With PET-OMat-S (machine-learned potential), we obtain for Cs2RhClBr5 (I4mm) a C44 of 5.87 GPa, a ν (Hill average) of 0.278, a speed of sound (longitudinal, polycrystalline) of 1.922 km/s, an aggregate shear-wave velocity VS of 1.065 km/s and an elastic Debye temperature θD of 107.1 K. Calculations on ZnGa2S2Te2 (C2) with PBEsol yield a volume of 25.2 Å3/atom. Calculations on AlGeTe₂ (R-3m) with r2SCAN (remark: without LO-TO splitting) yield a highest optical phonon frequency at Γ of 236 cm⁻¹. With r2SCAN, we obtain for Na₂ScSbS₄ (P2/m) (remark: without LO-TO splitting) a highest optical phonon frequency at Γ of 300 cm⁻¹.